Calculated properties

Crystal & Space group & Method & Remark & Formation energy referenced to the F-43m phases of Sn6SiO8 and Sn6SiS8 [meV atom⁻¹] \\
\hline
Sn6SiS4O4 & F-43m & r2SCAN+rVV10 & doubtful: the cell and its end members may not have kept one structure & 73.18 \\